Calculated properties

We ran RPBE on GeSn3 (R3m) and found that its density of states within about 0.4 eV of the Fermi level is 0.097 states/eV per atom.

When a neutral Nb vacancy (next to 3 C and 3 N) in Nb2WCN2 (P3m1) (24-atom cell) is calculated with r2SCAN+D3(BJ), the density of states within about 0.4 eV of the Fermi level is 0.193 states/eV per atom.

We ran r2SCAN+rVV10 on ruthenium on the osmium site (Ru_Os) in A15 OsMo3 (1 in 8) and found that its density of states within about 0.4 eV of the Fermi level is 0.912 states/eV per atom.

When a neutral N vacancy (site 3 of 4) in Hf3Nb5N8 (Pmm2) (32-atom cell) is calculated with DFT (PBEsol), the density of states within about 0.4 eV of the Fermi level is 0.335 states/eV per atom.

We ran DFT (PBE) on tetragonal GaBSb2 (P-4m2) and found that its density of states within about 0.4 eV of the Fermi level is 0.066 states/eV per atom.

When cubic ordered Ta0.5Nb0.5Co2 (F-43m) is calculated with DFT (PBE), the density of states within about 0.4 eV of the Fermi level is 1.522 states/eV per atom, the spin polarisation near the Fermi level is -7.85 % and the largest spin moment on one atom is 0.268 μB.

We ran DFT (r2SCAN) on trigonal PtSeTe (P3m1) and found that its density of states within about 0.4 eV of the Fermi level is 0.283 states/eV per atom.

We ran r2SCAN+D3(BJ) on chlorine on the sulfur site (Cl_S) (site 4 of 5) in trigonal ordered NbS1.25Se0.75 (P3m1) (6.67% Cl) (remark: doubtful: the average over energy may be far from the value at the Fermi level itself, and can even change the other way) and found that its density of states within about 0.4 eV of the Fermi level is 0.648 states/eV per atom.